one Cl atom replacing one O atom in a-InGaZnO4 at a reduced density of 5.24 g/cm³, site: O, original coordination: 2 Ga (1.81, 1.86 Å) + 1 Zn (2.00 Å), Fermi level: CBM, reference states: ½Cl2 and ½O2 | DD-PBE0 (remark: a learned potential made the glass; not checked against measurements; one site in one model) | formation energy (charge +1) 2.16 eV
otherwise H-terminated Ge(001)-2×1, band of the antisymmetric deformation of SiH3 bonded to Ge (4 modes per cell) at the reacting site after the step Si2H6(g) → SiH3* + SiH3* (at the two atoms of one dimer (bare Ge and bare Ge)), cell area 2.6 nm² | PBEsol (remark: the product may have lower forms) | harmonic wavenumber (intensity-weighted mean) 885 cm-1
gamma-InSe in R3m, interstitial Zn | r2SCAN+rVV10 with HSE06 band edges (remark: a lower state may be missing; a charge may not be stable) | transition level above valence band (+2/+1) 0.85 eV | transition level below conduction band (+2/+1) 0.30 eV | transition level above valence band (+1/0) 0.98 eV | transition level below conduction band (+1/0) 0.18 eV
MoOI4 adsorbed on the Si-terminated (10-11) surface of hexagonal MoSi2 | detailed balance with unit sticking on optB88-vdW//rev-vdW-DF2 (remark: the same calculation in rev-vdW-DF2 missed its lab check on binding energies) | log10 of the desorption rate constant in s⁻¹ (200 °C) -21.0 | log10 of the desorption rate constant in s⁻¹ (300 °C) -14.1 | log10 of the desorption rate constant in s⁻¹ (400 °C) -9.3
monoclinic ZrO2, ruthenium substitutional on zirconium | r2SCAN with HSE06 band edges (remark: less sure for a partly filled d or f shell; the host's gap may be too narrow) | transition level above valence band (-1/-2) 3.93 eV | transition level below conduction band (-1/-2) 1.27 eV
a-Ga-Zn-O (cation ratio Ga:Zn = 1:5), Zn atom (bonded to 3 O; 3.69 Å from the defect) at an O vacancy holding one H (charge -1; as H on metal; the missing O was bonded to 4 Zn; nearest metals Zn at 1.7 Å, Zn at 2.1 Å, Zn at 2.2 Å, Zn at 2.7 Å and Ga at 3.1 Å) | r2SCAN (remark: not checked against measurements; a learned potential made the glass; it may ionize in a larger cell; metals trap two of the electrons, and in HSE06 such forms are almost never as stable as charge +1; without the cell's charged background, about 0.2 eV higher per unit of positive charge; with the core hole its sign may differ) | initial-state Zn 1s binding-energy shift (relative to its element's mean in the defect-free film) 0.40 eV | initial-state Zn 1s binding-energy shift (relative to the same atom without the defect) 0.00 eV
missing O atom near the interface of amorphous HfO2 with amorphous In2O3, at a depth of 1.6 Å in amorphous In2O3 from interface 2, 4-fold coordinated by In | TASK (remark: one site in one model; one charge is only metastable; the glass itself may hold the carrier; a nearby site is lower; a lower state of another sort isn't counted; not converged with the cell's size; a lower structure may be missing; the same calculation in HSE06 missed its lab check) | transition level above valence band of amorphous In2O3 (+2/0) 2.75 eV
anatase TiO2 with 1 Dy for Ti and 1 Ta for Ti in 8 formula units, lowest arrangement found, stress-free, space group P1, the ideal anatase cell's axes a ≤ b | PBEsol (remark: the same calculation in PBEsol on the r2SCAN+rVV10 structure missed its lab check) | optical permittivity along a 6.14 | optical permittivity along b 5.94 | optical permittivity along c 5.45
gas-phase reaction Ca(OAc)2 → Ca(OAc) + OAc | r2SCAN-D4//PBE0-D3(BJ) (remark: not checked against measurements) | bond dissociation enthalpy at 298 K 518.6 kJ/mol
gas-phase reaction InMe2(vinyl) → InHMe2 + C2H2 | transition-state theory on ωB97M-V//PBE0-D3(BJ) (remark: not checked against measurements) | log10 of the high-pressure rate constant in s⁻¹ (200 °C) -11.1 | log10 of the high-pressure rate constant in s⁻¹ (300 °C) -6.8 | log10 of the high-pressure rate constant in s⁻¹ (400 °C) -3.8
an N dangling bond (backed by two Si) near the interface of Si3N4 on Si(001), 3.4 Å into the amorphous Si3N4 from interface 1 | HISS (remark: one site in one model; shallow levels aren't counted) | stable charge across the gap of Si -1 e
isolated slab of 8 cation layers cleaved from bulk α-Al2O3 (corundum, R-3c) along the (01-12) plane, hkl in the 4.8 × 4.8 × 13.0 Å cell setting, 1 HCl/24 Å² adsorbed on each face | r2SCAN on r2SCAN+rVV10 geometries (remark: not checked against measurements) | surface energy (mean of both faces, relative to the crystal and free HCl at 0 K) 0.72 J/m² | energy relative to the bulk α (corundum, R-3c) phase and free HCl at 0 K 136.8 meV per cation | energy change from the bare film (per HCl taken up, negative if favorable) -1.869 eV
low-cristobalite SiO2 (101) facet terminated by single silanols at 4.9/nm², C atom (in C7H20HfN3; bonded to 3 H and C; one of 2 alike) of the adsorbed product of the step O-Hf(NEtMe)3* + MeNH2 → O-Hf(NHMe)(NEtMe)2* + HNEtMe (earlier: Hf(NEtMe)4 binds at O-H and loses NEtMe as HNEtMe), adsorption density 0.61 nm⁻² | PBEsol ΔSCF on r2SCAN+rVV10 geometries (remark: not checked against measurements; the product may have lower forms) | core-level C 1s binding-energy shift (relative to C bonded to 3 H and C in gaseous Hf(NEtMe)4) -0.37 eV
amorphous In-Ga-Zn oxide (In:Ga:Zn = 1:3:6), Zn atom (bonded to 4 O at 1.93 to 2.01 Å), defect-free, quenched sample 2 | r2SCAN (remark: such values missed their lab check; a learned potential made the glass) | quadrupole coupling C_Q of ⁶⁷Zn 29.4 MHz | field-gradient asymmetry η 0.63
NiSi(010) (clean surface, Pnma indexing, b = shortest axis), Cl atom (bonded to Mo) of intact adsorbed MoOCl4, adsorption density 0.89 nm⁻² | r2SCAN ΔSCF on r2SCAN+rVV10 geometries (remark: not checked against measurements; the thin slab distorts; the surface is metastable, as it has a lower form; at best metastable, as a reacted form is lower) | initial-state part of the Cl 2p3/2 shift (relative to Cl bonded to Mo in gaseous MoOCl4, after adding the adsorbate-free surface's work function) -1.64 eV
O vacancy with added S near the amorphous HfO2/amorphous InGa3Zn2O8 interface, z = 0.2 Å into amorphous HfO2, with z = 0 at interface 1 | r2SCAN (remark: one site in one model; includes a wider rearrangement of the stack; not checked against measurements) | binding energy (positive if bound) relative to a free S atom (charge 0 before and after) 4.61 eV
gas-phase reaction SiF2(OH)2 → SiF2(OH) + OH | a collision-limit estimate on PBE0-D3(BJ) (remark: not checked against measurements) | log10 of an upper bound on the high-pressure rate constant in s⁻¹ (200 °C) -42.7 | log10 of an upper bound on the high-pressure rate constant in s⁻¹ (300 °C) -32.1 | log10 of an upper bound on the high-pressure rate constant in s⁻¹ (400 °C) -24.6
AlN (wurtzite), Y content 8.33% of cation sites, (0001)-oriented film at 0% biaxial strain, single Al44Y4N48 special quasirandom structure, monodomain | r2SCAN (remark: the same calculation in r2SCAN+rVV10 missed its lab check) | piezoelectric constant d33,f of a clamped film (along its normal) 5.06 pm/V
surface reaction W(C2H5)Cl4_ads → WCl4_ads + C2H5_ads over W(110) | rev-vdW-DF2 (remark: this method puts whole depositions too far uphill) | reaction energy (each species adsorbed separately) -0.64 eV
4H-SiC, hydrogen interstitial defect adjacent to an arsenic substitutional on silicon, 4H polytype, charge +1, spin 1/2, on the quasi-cubic site of Si, about Cs symmetry, nucleus: Si with 4 C at 1.87 to 1.89 Å, 3.04 Å from the atom with the most spin, mean of 2 alike | PBEsol on HSE06 geometries (remark: this charge is never the stable one) | net spin on the atom (in its Voronoi cell) 0.020 electrons
additional Sn atom in organosilicate glass (SiCOH) with a 25% fraction of CH2 bridging groups, defect charge 0, energetically preferred site of each cell, arithmetic mean over cells | DD-PBE0 on r2SCAN geometries (remark: not checked against measurements; the glass is a bond-switching model) | solution energy (against a free Sn atom) -0.91 eV
amorphous mixed oxide of indium, gallium and zinc in the atomic proportions 2:1:1, O atom (bonded to 2 In and 2 Zn; 2.43 Å from the defect) at interstitial H (charge -1; as H on metal; nearest metals Zn at 1.7 Å, Zn at 1.8 Å, In at 2.1 Å, In at 3.1 Å and In at 3.3 Å) | LAK on r2SCAN geometries (remark: such values missed their lab check; a learned potential made the glass; usually not the lowest form at this charge) | quadrupole coupling C_Q of ¹⁷O 1.56 MHz
the aqueous cleavage of the Hf-N bond of Hf(OH)3-NHHf(OH)3 (a cluster model of the oxidised surface of a nitride of Hf) by water, 3 further explicit waters, in pure water, hydrolysis | PBE0-D3(BJ)/SMD//B3LYP-D4 (remark: this method missed its lab check; includes the metal's uptake of water; the metal may hold too few waters; forms with a further bridge, which can be much lower, were left out) | Gibbs energy of the reactant complex relative to the separated reactants (25 °C) -128.0 kJ/mol | Gibbs energy of the transition state relative to the separated reactants (Hf-N breaks, 25 °C) -82.1 kJ/mol | Gibbs energy of the product complex relative to the separated reactants (25 °C) -176.6 kJ/mol
Si(001) with an overlayer of Si4O5N2, Si atom (bonded to 2 O at 1.60 Å and 2 N at 1.71 to 1.73 Å; 1.7 Å into the amorphous Si4O5N2 from the interface) in a stack | r2SCAN ΔSCF on HSE06 geometries (remark: atoms' shifts narrowly missed their lab check; one small model of the interface; the frozen core made Si's shifts 12% too large in test molecules; includes this model's interface dipole) | core-level Si 2p binding-energy shift (relative to the mean line inside the Si) 2.84 eV
Ti-doped wurtzite Al0.75Sc0.25N with Ti on 12.5% of cation sites and charge-compensating vacancies on 4.17% of cation sites, σ = 0, Al28Sc12Ti6N48 SQS (one configuration), homogeneous P reversal, wurtzite → h-BN-like → inverted wurtzite | HSE06 on r2SCAN+rVV10 geometries | calculated band gap (at the transition state) 2.79 eV
a-In-Ga-O (cation ratio In:Ga = 2:1), O atom (bonded to 4 In at 2.20 to 2.27 Å), pristine structure from quench run 1 | r2SCAN (remark: such values missed their lab check; a learned potential made the glass) | quadrupole coupling C_Q of ¹⁷O 2.57 MHz | field-gradient asymmetry η 0.44
clean TiN(100), surface Ti atom (bonded to 5 N, and to F of the adsorbate; 0.1 Å below the adsorbate-free surface's top heavy atom; one of 4 alike) beside intact adsorbed SiF4, adsorption density 0.86 nm⁻² | r2SCAN on r2SCAN+rVV10 geometries | Bader charge of Ti (ground state) 1.85 e | Bader charge of Ti (with the core hole, counting its charge) 1.47 e
clean TiO2 anatase (101), ordered monolayer of the carboxylic acid C13H26O2 (R-COOH → RCOO* + H*, R = dodecyl, H* on a surface anion), 5.17 molecules/nm², 2 per cell | optB88-vdW on rev-vdW-DF2 geometries (remark: this kind of calculation missed its lab check; such changes were mostly too negative) | change in work function on coating (the step in the vacuum level, with no band bending) -1.04 eV
amorphous mixed oxide of indium, gallium and zinc in the atomic proportions 1:3:2, Zn atom (bonded to 4 O; 3.05 Å from the defect) at an O vacancy (charge +2; the missing O was bonded to 3 Ga; nearest metals Ga at 1.9 Å, Ga at 1.9 Å, Ga at 2.4 Å, Zn at 2.7 Å and Zn at 3.1 Å) | HSE06 on r2SCAN geometries (remark: such values missed their lab check; a learned potential made the glass; the sign means little, as η is near 1) | quadrupole coupling C_Q of ⁶⁷Zn -30.0 MHz
Si2N2O in Cmc21, C on N's site next to a vacancy of N, charge +3, spin 1/2, about C1 symmetry, nucleus: Si with 1 O at 1.56 Å, 1 N at 1.64 Å and 1 C at 1.75 Å, 1.75 Å from the atom with the most spin | PBEsol on HSE06 geometries (remark: the isotropic part lacks core polarization) | isotropic ²⁹Si hyperfine coupling a 45.4 MHz | axial ²⁹Si hyperfine coupling b (A∥ = a + 2b) -2.33 MHz
two-atom system of uncharged H and I in free space, lowest-energy state found, with respect to the isolated atoms | scalar-relativistic LDA (remark: not checked against measurements) | interaction energy (1.2 Å apart) -0.585 eV | interaction energy (1.3 Å apart) -2.347 eV
the gas-phase dissociative ionization e⁻ + In(OiPr)3 → In(OiPr)2 + OiPr⁺ (rearranged) + 2 e⁻ | PBE0-D3(BJ)//ωB97X-D3(BJ) (remark: not checked against measurements) | thermochemical threshold energy at 0 K 8.52 eV